First-principles data

crystal  symmetry  case  functional  result
Cs₂SnGeBr₆  P4/m  under biaxial strain of +2.4% in the (100) plane, other dimensions fixed  DFT-PBEsol  nearest-neighbor distance averaged over all atoms 3.023 Å; minimum first-shell coordination distance d_min of Br 2.766 Å; maximum first-shell bond length around bromine 2.925 Å
Sr₂Zr₂O₃Se₃  Pmmm  cell parameters taken from Sr₂Zr₂O₃S₃  DFT-PBE  nearest-neighbor distance averaged over all atoms 2.417 Å; mean distance d_avg of the 2 nearest atoms from the Se site 2.504 Å
InAlSeTe  P3m1  under biaxial strain of +1.6% in the (0001) plane, other dimensions fixed  rev-vdW-DF2  nearest-neighbor distance averaged over all atoms 2.678 Å; minimum first-shell coordination distance d_min of Se 2.583 Å; maximum first-shell bond length around selenium 2.695 Å
HfZrSnSe₆  -  freestanding sheet  DFT-PBE  nearest-neighbor distance averaged over all atoms 2.702 Å; thickness between the outermost atoms 3.180 Å; lattice constant a 6.623 Å; mean distance d_avg of the 6 nearest atoms from the Sn site 2.752 Å
ordered Hf₀.₅Ti₀.₅O₂  P4/mmm  cell parameters taken from HfZrO₄  DFT-PBEsol  nearest-neighbor distance averaged over all atoms 2.173 Å; mean distance d_avg of the 8 nearest atoms from the Ti site 2.167 Å
HfPtSe10  -  sheet  DFT (LDA)  nearest-neighbor distance averaged over all atoms 2.525 Å; thickness between the outermost atoms 4.291 Å; lattice constant a 3.511 Å; b lattice parameter 14.44 Å; mean distance d_avg of the 8 nearest atoms from the Pt site 2.768 Å
ordered Sn₀.₃₇₅Ge₀.₆₂₅  Pm  +3% [100]/[010] shear strain  DFT-PBEsol  nearest-neighbor distance averaged over all atoms 2.561 Å; minimum first-shell coordination distance d_min of Sn 2.605 Å; maximum first-shell bond length around tin 2.772 Å
Ag₅InPO₆  P312  cell parameters taken from Ag₅InAsO₆  DFT-PBEsol  nearest-neighbor distance averaged over all atoms 2.013 Å; mean distance d_avg of the 6 nearest atoms from the P site 1.775 Å
Fe₃Pt₅  Pm  cell parameters taken from Fe₃Co₅  DFT-PBEsol  nearest-neighbor distance averaged over all atoms 2.313 Å; mean first-shell distance ⟨R⟩ for the Pt site 2.546 Å
KCaCO3F  P-6m2  on the lattice of KSrCO3F  DFT-PBE  nearest-neighbor distance averaged over all atoms 1.850 Å; mean distance d_avg of the 8 nearest atoms from the Ca site 2.601 Å
HfGeO4  P-4m2  on the lattice of HfVO4  DFT-r2SCAN  nearest-neighbor distance averaged over all atoms 1.945 Å; mean distance d_avg of the 4 nearest atoms from the Ge site 1.920 Å
PbSnI4  R-3m  +1.5% biaxial strain in the (0001) plane, other dimensions held  rev-vdW-DF2  nearest-neighbor distance averaged over all atoms 3.241 Å; minimum first-shell coordination distance d_min of Sn 3.223 Å; maximum first-shell bond length around tin 3.223 Å
InScAl₂N₄  P4̄2m  cell parameters taken from InGaAl₂N₄  DFT-PBEsol  nearest-neighbor distance averaged over all atoms 1.932 Å; mean distance d_avg of the 4 nearest atoms from the Sc site 2.037 Å
ordered PtGe₀.₅Si₀.₅  P2₁/m  cell parameters taken from Ni₂GeSi  DFT-PBE  nearest-neighbor distance averaged over all atoms 2.366 Å; mean distance d_avg of the 10 nearest atoms from the Pt site 2.546 Å
CuSbSe₂ (copper antimony diselenide)  P3m1  -  DFT-PBEsol  nearest-neighbor distance averaged over all atoms 2.469 Å; cell length c 7.294 Å; mean first-shell distance ⟨R⟩ for the Se site 2.359 Å
orthorhombic nickel monogermanide  -  +1.12% [100]/[010] shear strain  DFT-PBEsol  nearest-neighbor distance averaged over all atoms 2.324 Å; minimum first-shell coordination distance d_min of Ni 2.324 Å; maximum first-shell bond length around nickel 2.769 Å
ordered AlP₀.₇₅Sb₀.₂₅  Amm2  cell parameters taken from Al₄P₃As  DFT-PBE  nearest-neighbor distance averaged over all atoms 2.373 Å; mean distance d_avg of the 4 nearest atoms from the Sb site 2.541 Å
Sb₂GeO₅  Cmc2₁  +1.5% [100]/[001] shear strain  DFT-PBEsol  nearest-neighbor distance averaged over all atoms 1.891 Å; minimum first-shell coordination distance d_min of O 1.763 Å; maximum first-shell bond length around oxygen 2.348 Å
anatase titanium(IV) oxide  I4₁/amd  +2.4% [001] uniaxial strain, lateral dimensions fixed  DFT-PBEsol  nearest-neighbor distance averaged over all atoms 1.937 Å; minimum first-shell coordination distance d_min of O 1.937 Å; maximum first-shell bond length around oxygen 2.003 Å
Pb₂Si₂CGe₃  Amm2  cell parameters taken from Sn₂Si₂CGe₃  DFT-PBEsol  nearest-neighbor distance averaged over all atoms 2.271 Å; mean first-shell distance ⟨R⟩ for the Pb site 2.682 Å
GeS₂ (germanium disulphide)  I4̄2d  +3% [110] uniaxial strain, lateral dimensions fixed  DFT-PBE  nearest-neighbor distance averaged over all atoms 2.254 Å; minimum first-shell coordination distance d_min of Ge 2.254 Å; maximum first-shell bond length around germanium 2.256 Å
GeSSe  -  freestanding sheet  DFT-PBEsol  nearest-neighbor distance averaged over all atoms 2.464 Å; thickness between the outermost atoms 2.892 Å; lattice constant a 3.486 Å; mean distance d_avg of the 6 nearest atoms from the Ge site 2.479 Å
ordered CoGe₀.₅Si₀.₅  P2₁  +3.6% [010]/[100] shear strain  DFT-PBE  nearest-neighbor distance averaged over all atoms 2.331 Å; minimum first-shell coordination distance d_min of Co 2.296 Å; maximum first-shell bond length around cobalt 2.865 Å
In2Ga3P2As3  Imm2  -4.5% uniaxial strain along [001], other dimensions held  DFT-PBEsol  nearest-neighbor distance averaged over all atoms 2.413 Å; minimum first-shell coordination distance d_min of Ga 2.363 Å; maximum first-shell bond length around gallium 2.427 Å